DFT results

Task: estimate the r2SCAN meta-GGA result for a defect pair of a silicon vacancy and hydrogen in an interstitial position in 4H-SiC (at the h site of Si, total magnetic moment 2 μ_B for q = -1 and 1 μ_B for q = -2, metastable configuration for q = -2) (remark: the spin is unsure; such values missed their lab check).
Answer: Franck–Condon relaxation energy in charge state -1 after a vertical transition from charge state -2 0.31 eV, S_HR in charge state -1, from the geometry of charge state -2 4.8, effective phonon energy at charge -1, -1/-2 configuration coordinate 54 meV, Franck–Condon relaxation energy in charge state -2 after a vertical transition from charge state -1 0.29 eV, S_HR in charge state -2, from the geometry of charge state -1 4.2 and effective phonon energy at charge -2, -1/-2 configuration coordinate 59 meV

Q: What does HSE06 hybrid DFT give for a substitutional chromium impurity at the lanthanum site in A-La2O3 (M_tot = 5 μ_B at q = -2, M_tot = 4 μ_B at q = -3) (remark: one charge is never the lowest (negative U); the spin is unsure; it has rearranged away from the named sites; from an extrapolated curve; such values missed their lab check)?
A: The Franck–Condon relaxation energy in charge state -3 after a vertical transition from charge state -2 is 0.98 eV and the S_HR in charge state -3, from the geometry of charge state -2 is 56.

Q: What does DD-r²SCAN give for Mg on Zn's site next to a vacancy of O in wurtzite ZnO [P63mc] (net spin 0 μB at charge +2 and 1 μB at charge +1) (remark: one charge is never the lowest (negative U); the pair isn't bound at some charges; such values missed their lab check)?
A: The Franck–Condon relaxation energy in charge state +2 after a vertical transition from charge state +1 is 1.29 eV, the S_HR in charge state +2, from the geometry of charge state +1 is 71, the effective phonon energy at charge +2, +2/+1 configuration coordinate is 16 meV, the effective phonon energy at charge +1, +2/+1 configuration coordinate is 16 meV and the 0 K emission peak width (FWHM) for capture of a VBM hole by the +1 charge state is 0.43 eV.

Q: What does DD-r²SCAN give for a substitutional nitrogen impurity at the oxygen site in O4 Si1 Zr1 [I41/amd, No. 141] (net magnetization 2 μB (q = +3), 1 μB (q = +2), metastable geometry for q = +2) (remark: one charge is never the lowest (negative U); the same atoms are lower as another defect; such values missed their lab check)?
A: The Franck–Condon relaxation energy in charge state +3 after a vertical transition from charge state +2 is 1.72 eV and the Franck–Condon relaxation energy in charge state +2 after a vertical transition from charge state +3 is 2.04 eV.